Task: estimate the one-shot HSE06 on r²SCAN+rVV10 orbitals and geometries result for a free-standing (111) film of 10 cation layers cut from polar orthorhombic (Pca21) HfO2 (polar axis c, with 1 × (OH⁻ added on the positive face and H⁺ added on the negative face) per 45 Å² cell) (remark: not checked against measurements).
Answer: surface energy (mean of both faces, relative to the crystal and free H2O at 0 K) 1.0 J/m², energy relative to the bulk monoclinic (P21/c) phase and free H2O at 0 K 208.0 meV per cation, energy of the crystal that it was cut from relative to the bulk monoclinic (P21/c) phase 71.9 meV per cation and energy change from the bare film (per pair of charges put on the faces, taking up H2O, negative if favorable) -3.055 eV

Task: estimate the r²SCAN+rVV10 result for a free-standing (100) film of 6 cation layers cut from α-PbO2-type (Pbcn) GeO2 (indexed on a 4.3 × 5.3 × 4.8 Å cell, with 3 H2O taken up on each face per 25 Å² cell) (remark: this method missed its lab check).
Answer: surface energy (mean of both faces, relative to the crystal and free H2O at 0 K) -0.7 J/m² and energy change from the bare film (per H2O taken up, negative if favorable) -1.477 eV

Q: What does LDA on r²SCAN+rVV10 geometries give for a free-standing (110) film of 10 cation layers cut from rock salt (Fm-3m) GaN (2×2 cell, with 5 H2O taken up on each face per 50 Å² cell) (remark: the same calculation in r2SCAN+rVV10 missed its lab check)?
A: The surface energy (mean of both faces, relative to the crystal and free H2O at 0 K) is -2.7 J/m².

Task: estimate the one-shot HSE06 on r²SCAN+rVV10 orbitals and geometries result for an unsupported (211) nanosheet comprising 5 cationic layers of antipolar Pbca-Hf0.5Zr0.5O2 (4 O replaced (2 F for each) per 90 Å² surface cell per side, layer-by-layer Hf/Zr ordering, indices of the 10.0 × 5.2 × 5.1 Å bulk cell) (remark: not checked against measurements).
Answer: surface energy (mean of both faces, relative to the crystal and free HF and H2O at 0 K) -0.2 J/m², energy relative to the bulk monoclinic (P21/c) phase and free HF and H2O at 0 K 1.3 meV per cation, energy of the crystal that it was cut from relative to the bulk monoclinic (P21/c) phase 54.8 meV per cation, energy change from the bare film (per O replaced by 2 F, taking up HF and giving off H2O, negative if favorable) -1.946 eV and change in ionisation energy from the bare film (from the bulk band edge, mean of both faces) 0.81 eV

Task: estimate the r²SCAN+rVV10 on rescaled PBEsol geometries result for the (0 1 -1 11) face of Ti (No. 194) (miscut from (0001), without reconstruction) (remark: not checked against measurements; run without spin, though a magnetic state lies lower).
Answer: surface energy 2.5 J/m²

Q: What does r²SCAN on r²SCAN+rVV10 geometries give for a free-standing (100) film of 6 cation layers cut from body-centred tetragonal (P42/mnm) AlN (hkl for a 5.3 × 5.3 × 3.1 Å cell, 2×1 in-plane cell, +2 HF per face per 33 Å²) (remark: not checked against measurements)?
A: The surface energy (mean of both faces, relative to the crystal and free HF at 0 K) is -1.2 J/m², the energy relative to the bulk wurtzite (P63mc) phase and free HF at 0 K is -143.8 meV per cation, the energy of the crystal that it was cut from relative to the bulk wurtzite (P63mc) phase is 63.7 meV per cation and the energy change from the bare film (per HF taken up, negative if favorable) is -3.039 eV.

Q: What does r²SCAN+rVV10 give for a free-standing (001) film of 6 cation layers cut from θ (C2/m) Al2O3 (indexed on a 11.8 × 2.9 × 5.6 Å cell, in-plane lattice relaxed, with areas as cut, bare) (remark: not checked against measurements)?
A: The surface energy (mean of both faces) is 2.3 J/m².